DFT results

Q: What does r2SCAN+D3(BJ) give for the neutral zinc vacancy (V$_{\mathrm{Zn}}$) in rhombohedral ZnFr$_4$P$_2$ [R$\bar{3}$m, No. 166] (calculated in a cell of 28 atoms) (remark: doubtful: differences from other cells or methods may come from unequal k-meshes, smearings or other settings)?
A: The largest local magnetic moment (spin contribution) is 0.750 Bohr magnetons.

Q: What does DFT (PBEsol) give for a neutral As vacancy (site 6 of 6) in Al7PAs6 [R3m] (42-atom cell, from the pure elements)?
A: The formation energy is 3.8 eV.

Task: estimate the MACE-MPA-0 (machine-learned potential) result for Si substituting for Co in FeCo2Ga [Fm-3m] (1 in 16).
Answer: substitution energy E$_{sub}$ 1.2 eV

Task: estimate the DFT (PBEsol) result for the neutral copper vacancy (V$_{\mathrm{Cu}}$) (site 1 of 2) in monoclinic Cu$_3$Pd$_2$ [C2/m, No. 12] (30-atom cell, Cu-rich growth conditions).
Answer: formation energy 1.4 eV

Task: estimate the r2SCAN meta-GGA result for the (010) face of monoclinic KBr$_2$ [C2/m, No. 12] (9.8 Å slab).
Answer: ionization potential 6.3 eV

Task: estimate the r2SCAN+SOC result for the (11$\bar{2}$0) face of trigonal TiWSi$_2$C$_4$ [P3m1, No. 156] (7.9 Å slab).
Answer: average DOS within approximately ±0.2 eV of the Fermi level 0.268 states/eV per atom

Q: What does N12 give for the (11-20) surface of Pd2AgCuIn [R3m] (7.2 Å film)?
A: The electron work function is 4.0 eV.

Task: estimate the HSE06 hybrid DFT result for the (001) face of orthorhombic Pd$_2$GdSi [Pnma, No. 62] (8.3 Å slab).
Answer: theoretical band gap 0.0 eV

Q: What does WC give for the (110) face of tetragonal Ni$_3$PtFe$_2$Mn$_4$ [P4mm, No. 99] (4.0 Å slab)?
A: The electron work function is 4.0 eV.

Q: What does r2SCAN+SOC give for the (010) face of orthorhombic Cd$_3$Se$_2$Te [Imm2, No. 44] (19.8 Å slab) (remark: doubtful: it includes the strain energy of another functional's geometry)?
A: The γ$_{surf}$ is 0.4 J m-2.

Q: What does HSE06 hybrid DFT give for a neutral Mo vacancy (site 1 of 3) in WMo7 [R-3m] (32-atom cell) (remark: doubtful)?
A: The average DOS within approximately ±0.4 eV of the Fermi level is 0.450 states/eV per atom.

Q: What does r2SCAN meta-GGA give for triclinic Ga$_2$RuLa$_4$ [P1, No. 1]?
A: The average DOS within approximately ±0.4 eV of the Fermi level is 0.786 states/eV per atom.

Task: estimate the evGW0@r2SCAN result for cubic RhYTe [F$\bar{4}$3m, No. 216].
Answer: theoretical band gap 0.8 eV

Q: What does PET-OMat-S (machine-learned potential) give for tetragonal NiPt$_3$Fe$_4$ [P4/mmm, No. 123]?
A: The K$_0$ is 202 GPa.

Task: estimate the r2SCAN meta-GGA result for Ni substituting for Co (next to 11 Co and 1 Cr) in CrCo8 [I4/mmm] (1 in 24) (remark: doubtful: the cells may be in different spin or electronic states, so their differences needn't come from the stated change).
Answer: average DOS within approximately ±0.4 eV of the Fermi level 0.955 states/eV per atom, spin polarization near E$_F$ -53.84 %, total spin moment m$_s$ of the cell 37.18 Bohr magnetons and largest local magnetic moment (spin contribution) 2.972 Bohr magnetons

Task: estimate the DFT-LDA result for a neutral hydrogen interstitial (H$_{\mathrm{i}}$) in triclinic ordered TiV$_4$Ge$_{0.5}$Si$_{2.5}$ [P1, No. 1] (calculated in a cell of 32 atoms).
Answer: average DOS within approximately ±0.4 eV of the Fermi level 0.785 states/eV per atom

Q: What does r2SCAN meta-GGA give for the (001) face of tetragonal CrTi$_4$N$_5$ [I4/mmm, No. 139] (10.4 Å slab) (remark: not the ground state)?
A: The average nearest-neighbour interatomic distance is 2.066 Å, the film thickness measured between the outermost atomic centers is 8.511 Å and the shortest interatomic distance d$_{min}$ is 2.024 Å.

Q: What does HSE06 hybrid DFT give for rhombohedral IrSc$_3$O [R$\bar{3}$c, No. 167] (remark: doubtful: it includes the strain energy of another functional's geometry)?
A: The formation energy per atom is -1.8 eV/atom.

Task: estimate the rVV10 result for a two-dimensional structure of monoclinic MgBrAt [C2/m, No. 12] (number of layers: 1).
Answer: electron affinity (EA) 3.1 eV

Task: estimate the r2SCAN meta-GGA result for Cr6FeCoB4 [Amm2].
Answer: average DOS within approximately ±0.4 eV of the Fermi level 0.681 states/eV per atom

Q: What does r2SCAN meta-GGA give for a thin film exposing the (001) face of Ir$_2$Y$_5$ (about 7 Å thick, with ruthenium in place of the outermost iridium)?
A: The electron work function is 3.2 eV.

Task: estimate the DFT-LDA result for the (010) face of monoclinic Ga$_2$PtY$_2$ [C2/m, No. 12] (8.5 Å slab) (remark: doubtful: it includes the strain energy of another functional's geometry).
Answer: γ$_{surf}$ 1.7 J m-2

Task: estimate the WC result for a ruthenium dopant on a palladium site (Ru$_{\mathrm{Pd}}$) (next to 6 Ge, 2 Ni and 2 Pt) in monoclinic Ni$_5$Pd$_2$PtGe$_8$ [Pm, No. 6] (1/4 substitution).
Answer: average DOS within approximately ±0.4 eV of the Fermi level 0.327 states/eV per atom

Task: estimate the r2SCAN meta-GGA result for Fe6In2SnPb3 [Imm2] (remark: not the ground state).
Answer: ρ 9.247 g/cm^3, average nearest-neighbour interatomic distance 2.701 Å, lattice constant a 5.396 Å, unit-cell edge length b 9.280 Å, c 9.360 Å and average distance from Sn to its 6 nearest neighbors 2.760 Å

Q: What does DFT (PBEsol) give for the (0001) face of rhombohedral AlCo$_2$Fe$_2$ [R$\bar{3}$m, No. 166] (12.3 Å slab)?
A: The average DOS within approximately ±0.2 eV of the Fermi level is 0.561 states/eV per atom, the spin polarization near E$_F$ is -21.05 % and the largest local magnetic moment (spin contribution) is 2.763 Bohr magnetons.

Task: estimate the DD-r2SCANH result for a tin dopant on a silver site (Sn$_{\mathrm{Ag}}$) in orthorhombic AgCNS (1/8 substitution).
Answer: theoretical ε(lowest unoccupied) − ε(highest occupied) 1.984 eV, total spin moment m$_s$ of the cell 1 Bohr magnetons and largest local magnetic moment (spin contribution) 0.146 Bohr magnetons

Task: estimate the MS-B86bl result for a chlorine dopant on a selenium site (Cl$_{\mathrm{Se}}$) in rhombohedral ordered YTe$_{0.5}$Se$_{0.5}$ [R3m, No. 160] (1/7 substitution) (remark: doubtful: it includes the strain energy of another functional's geometry).
Answer: substitution energy E$_{sub}$ 1.8 eV

Q: What does r2SCAN meta-GGA give for the (010) face of orthorhombic AuCaSr$_2$ [Pnma, No. 62] (15.5 Å slab)?
A: The average nearest-neighbour interatomic distance is 3.107 Å, the film thickness measured between the outermost atomic centers is 14.13 Å and the shortest interatomic distance d$_{min}$ is 2.980 Å.

Task: estimate the r2SCAN+SOC result for the (100) face of orthorhombic ordered CdS$_{0.6}$Se$_{0.2}$Te$_{0.2}$ [Imm2, No. 44] (4.3 Å slab) (remark: doubtful: it includes the strain energy of another functional's geometry).
Answer: γ$_{surf}$ 0.3 J m-2

Task: estimate the DFT (PBEsol) result for the (110) face of tetragonal Cu$_2$Ni$_3$Co [P4mm, No. 99] (5.2 Å slab).
Answer: net magnetic moment μ 0.6 Bohr magnetons per atom

Q: What does MACE-MPA-0 (machine-learned potential) give for the (001) surface of TiCoGa2 [Cmcm] (12.3 Å film)?
A: The γ$_{surf}$ is 1.7 J m-2.

Q: What does r2SCAN+rVV10 give for an arsenic dopant on an aluminum site (As$_{\mathrm{Al}}$) (next to 2 Al and 10 Pt) in orthorhombic Al$_3$Pt$_5$ [Pbam, No. 55] (1/12 substitution)?
A: The average DOS within approximately ±0.4 eV of the Fermi level is 0.313 states/eV per atom.